PdAsSe (space group Immm, orthorhombic), under 10 GPa / PBE+D3(BJ) / longest Pd–neighbour distance in the first coordination sphere 2.782 Å / relative volume change -7.596 %
PdAuSn8 (space group C222), +1.5% uniaxial strain along [010] / DFT (LDA) / longest Pd–neighbour distance in the first coordination sphere 2.771 Å / average lateral strain -0.506 %
CoPd$_{2}$Au$_{2}$Cu (space group Pm, monoclinic), -2% (001) biaxial strain / DFT-PBE / longest Pd–neighbour distance in the first coordination sphere 2.926 Å / ε$_{⊥}$ (normal to the (001) plane) 1.808 %
MnP-type PdSi (space group Pnma), +1.6% biaxial strain in the (010) plane / DFT-PBEsol / longest Pd–neighbour distance in the first coordination sphere 2.914 Å / ε$_{⊥}$ (normal to the (010) plane) -2.575 %
PdNi$_{3}$Ge$_{4}$ (space group Pm, monoclinic), [001] axis strained uniaxially by -0.75% / DFT-PBEsol / longest Pd–neighbour distance in the first coordination sphere 2.826 Å / average lateral strain 0.255 %
RuPdZn$_{2}$ (space group Pmm2, orthorhombic), +1% (010) biaxial strain / DFT (LDA) / longest Pd–neighbour distance in the first coordination sphere 2.803 Å / ε$_{⊥}$ (normal to the (010) plane) -0.906 %
Fe$_{2}$PtPd$_{3}$Ni$_{2}$ (space group Pmm2, orthorhombic) / DFT-PBEsol / longest Pd–neighbour distance in the first coordination sphere 2.742 Å
Pt2PdNiSi4 (space group Pm), -1.5% biaxial strain in the (001) plane / DFT-PBEsol / longest Pd–neighbour distance in the first coordination sphere 2.875 Å / ε$_{⊥}$ (normal to the (001) plane) 1.587 %
PdNi2 (space group Immm), -1% biaxial strain in the (010) plane / DFT-PBEsol / longest Pd–neighbour distance in the first coordination sphere 2.579 Å / ε$_{⊥}$ (normal to the (010) plane) 1.395 %
CoPdNi$_{2}$Ge$_{4}$ (space group Pm, monoclinic), [100] axis strained uniaxially by +1.5% / DFT-PBEsol / longest Pd–neighbour distance in the first coordination sphere 2.902 Å / average lateral strain -0.626 %
PdNi$_{3}$ (space group Cmmm, orthorhombic) / DFT-PBEsol / longest Pd–neighbour distance in the first coordination sphere 2.572 Å
Fe$_{2}$CoPd$_{3}$Ni$_{2}$ (space group Pmmm, orthorhombic), -1.5% (100) biaxial strain / DFT (LDA) / longest Pd–neighbour distance in the first coordination sphere 2.620 Å / ε$_{⊥}$ (normal to the (100) plane) 1.854 %
FeCoPdCu (space group Pmmm, orthorhombic) / DFT-PBEsol / longest Pd–neighbour distance in the first coordination sphere 2.635 Å
PdNi$_{6}$AuIn$_{4}$ (space group Pmm2, orthorhombic), +1.6% (001) biaxial strain / DFT-PBE / longest Pd–neighbour distance in the first coordination sphere 2.638 Å / ε$_{⊥}$ (normal to the (001) plane) -1.406 %
PdNiGe$_{2}$ (space group P2$_{1}$/m, monoclinic), +3% (010) biaxial strain / DFT-PBE / longest Pd–neighbour distance in the first coordination sphere 3.004 Å / ε$_{⊥}$ (normal to the (010) plane) -4.598 %
RuPdGe$_{2}$ (space group P2$_{1}$, monoclinic), -1.2% (001) biaxial strain / DFT-PBE / longest Pd–neighbour distance in the first coordination sphere 3.084 Å / ε$_{⊥}$ (normal to the (001) plane) 2.076 %
Pd$_{3}$Ni$_{5}$ (space group Pm, monoclinic), +1.2% (001) biaxial strain / DFT-PBEsol / longest Pd–neighbour distance in the first coordination sphere 2.764 Å / ε$_{⊥}$ (normal to the (001) plane) -1.133 %
Pt3PdSi4 (space group Pm), -1.2% biaxial strain in the (100) plane / DFT-PBEsol / longest Pd–neighbour distance in the first coordination sphere 2.902 Å / ε$_{⊥}$ (normal to the (100) plane) 1.172 %
PdPtSe$_{4}$O$_{10}$ (space group P-1, triclinic), [001] axis strained uniaxially by +0.8% / rVV10 / longest Pd–neighbour distance in the first coordination sphere 2.065 Å / average lateral strain -0.228 %
PtPdSe$_{2}$S$_{2}$ (space group P2$_{1}$/c, monoclinic), -0.8% (001) biaxial strain / DFT-PBEsol / longest Pd–neighbour distance in the first coordination sphere 2.428 Å / ε$_{⊥}$ (normal to the (001) plane) 0.228 %
TiPd4AlI2 (space group Imm2), +1.2% biaxial strain in the (001) plane / PBE+D3(BJ) / longest Pd–neighbour distance in the first coordination sphere 2.864 Å / ε$_{⊥}$ (normal to the (001) plane) -1.606 %
PdPt$_{3}$SiGe$_{3}$ (space group Pm, monoclinic), +1.6% (010) biaxial strain / DFT-PBEsol / longest Pd–neighbour distance in the first coordination sphere 3.051 Å / ε$_{⊥}$ (normal to the (010) plane) -1.949 %
PdSn (space group Pnma) / DFT-r2SCAN / longest Pd–neighbour distance in the first coordination sphere 3.171 Å
Pd$_{4}$GeSi (space group Pmmn, orthorhombic) / DFT-r2SCAN / longest Pd–neighbour distance in the first coordination sphere 2.903 Å
PdSeS (space group Pca2$_{1}$, orthorhombic), [010] axis strained uniaxially by +1.5% / rev-vdW-DF2 / longest Pd–neighbour distance in the first coordination sphere 2.474 Å / average lateral strain -0.241 %
Co5Pd3 (space group C2/m), -4.5% uniaxial strain along [010] / DFT-PBEsol / longest Pd–neighbour distance in the first coordination sphere 2.677 Å / average lateral strain 1.338 %
PdPb$_{4}$ (space group Ccce, orthorhombic), [010] axis strained uniaxially by -0.5% / DFT-PBEsol / longest Pd–neighbour distance in the first coordination sphere 2.901 Å / average lateral strain 0.204 %
Pd2Ni2SiGe3 (space group Pm), +2% biaxial strain in the (001) plane / DFT-PBEsol / longest Pd–neighbour distance in the first coordination sphere 2.940 Å / ε$_{⊥}$ (normal to the (001) plane) -2.267 %
FePtPdNi (space group Pmmm, orthorhombic), [001] axis strained uniaxially by -2% / DFT-PBE / longest Pd–neighbour distance in the first coordination sphere 2.709 Å / average lateral strain 0.752 %
Pt$_{3}$PdGeSi$_{3}$ (space group Pm, monoclinic), +1% (010) biaxial strain / DFT-r2SCAN / longest Pd–neighbour distance in the first coordination sphere 3.014 Å / ε$_{⊥}$ (normal to the (010) plane) -1.096 %
IrPt$_{2}$PdSi$_{4}$ (space group Pm, monoclinic), [010] axis strained uniaxially by -1.5% / DFT-PBEsol / longest Pd–neighbour distance in the first coordination sphere 2.908 Å / average lateral strain 0.569 %
Pd$_{2}$Ni$_{2}$GeSi$_{3}$ (space group Pm, monoclinic), -1.5% (001) biaxial strain / DFT-PBEsol / longest Pd–neighbour distance in the first coordination sphere 2.882 Å / ε$_{⊥}$ (normal to the (001) plane) 1.883 %